First-principles data

Task: estimate the HSE06 result for hydrogen substituting for oxygen (H_O) in amorphous InGaZnO4 generated with a cooling rate of 3 K/ps (averaged over sites) (remark: a learned potential made the glass; not checked against measurements; in r2SCAN it would probably ionise first at some sites).
Answer: smallest activation energy for an elementary H jump between metal cations, charge state +1 1.73 eV and lowest Eb, metal-bound H → OH, single hop, charge +1 1.35 eV

Q: What does ωB97X-D3(BJ) give for gaseous SiI(OMe)⁻ (doublet, anion of: iodo(methoxo)silicon)?
A: The Si Hirshfeld charge is -0.22 e, the I Hirshfeld charge is -0.44 e, the Hirshfeld charge on the methoxy ligand is -0.33 e, the Hirshfeld ρs(Si) is 0.81, the Hirshfeld ρs(I) is 0.08 and the Hirshfeld spin population on the methoxo ligand is 0.11.

Task: estimate the PBEsol on HSE06 geometries result for an interstitial Ti atom in 4H-SiC (4H polytype, charge 0, spin 1, about Cs symmetry, nucleus: Si with 4 C at 1.87 to 1.98 Å and 1 Ti at 2.40 Å, 2.4 Å from the atom with the most spin) (remark: the ground state is unsure).
Answer: atomic spin population (Voronoi partitioning) 0.047 electrons

Task: estimate the optB88-vdW//rev-vdW-DF2 result for adsorbed AlHF on W(110) (remark: the same calculation in rev-vdW-DF2 missed its lab check).
Answer: energy of formation from Al(s) and HF(g) -3.28 eV

Task: estimate the RPBE//r2SCAN+rVV10 result for the reaction O-AlMe2* + N2O → O-AlMe(OMe)* + N2 (oxidant's insertion; following O-H* + AlMe3 → O-AlMe2* + CH4; the grafted Al is bonded to one O and one OH of the surface) on alpha-cristobalite SiO2 (101) surface, single silanol coverage 4.9 /nm² (A = 1.63 nm² per surface cell) (remark: not checked against measurements).
Answer: activation energy from the adsorbed state 1.77 eV, saddle-point energy relative to the separated reactants 1.84 eV, reverse activation energy from the adsorbed products 4.93 eV and overall barrier height, largest energy difference between any state and a later, higher one, counting desorption 1.84 eV

Task: estimate the rev-vdW-DF2 on r2SCAN+rVV10 geometries result for one Ne atom in methyl-terminated OSG (SiCOH) with Me/Si = 1.0 (Si22C22O33H66 cell) (at the bottleneck in one periodic cell, closest contact 2.22 Å between Ne of the gas and H of the glass, opening centred 1.28 Å from the nearest atom of the undisturbed structure) (remark: not checked against measurements; the glass is a bond-switching model).
Answer: Ea for permeation (highest transition state on the easiest route through the glass vs. the free gas) 0.34 eV and diffusion barrier (highest point on the lowest-barrier path through the glass, relative to the lowest-energy site) 0.41 eV

Q: What does RPBE give for a single Mn adatom on bare β-Mo2N(001) (remark: the same calculation in r2SCAN+rVV10 missed its lab check on metal adatoms)?
A: The energy of adsorption from the free atom (negative for stable adsorption) is -2.266 eV.

Q: What does DD-PBE0 on r2SCAN geometries give for an interstitial Ru in p-OSG (SiCOH), CH3/Si = 2/3 (total charge +1, EF halfway between the band edges, sample mean over cells with the metal at each cell's lowest-energy site) (remark: not checked against measurements; the glass is a bond-switching model)?
A: The solution energy relative to a free Ru atom is -1.82 eV.